Computed values

Pt2CuSn4(0001) in R-3m by r2SCAN+rVV10 → work function Φ 4.09 eV
Ca3Pt2 in R-3 by r²SCAN → bulk modulus 52 GPa
CoBe3 in P4/mmm by r²SCAN → cell volume per atom 8.3 Å^3/atom
Ag16CdBe7Ge8S32 in I-4 by r2SCANh → calculated band gap 2.51 eV
Ta4GeB(001) in P4/nbm by r²SCAN → work function Φ 4.63 eV
Mg2ZnP2(11-20) in P3m1 by the study of adsorption in HSE06+D4 (starting from r2SCAN+rVV10's structures) → adsorption energy ΔE_H calculated with HSE06+D4 0.48 eV
orthorhombic YVO3(100), on: cation by r2SCAN+U (remark: with the H2O split) → adsorption energy E_ads of H2O on a surface metal or metalloid cation -2.14 eV, adsorption energy difference (CO minus H2O) at a metal or metalloid cation site 1.33 eV
sodium metasilicate (Na2SiO3) in Cmc21 by HSEsol → net magnetic moment μ 0.00 μB per atom